First-principles data

formula, system, functional, remark, "Ni–N distance in the transition state, breaking bond [Å]", net adsorbate charge at the transition state from Bader analysis [e], zero-point energy contribution to the forward activation barrier [eV]
reaction NiCp(NO)* → Ni(Cp)* + NO* on Al/Ni-terminated NiAl(110) precovered with 6.4 CH3 per nm², surface cell area 0.94 nm², rev-vdW-DF2, the saddle has no imaginary mode on a rigid slab, 2.74, -1.99, -0.03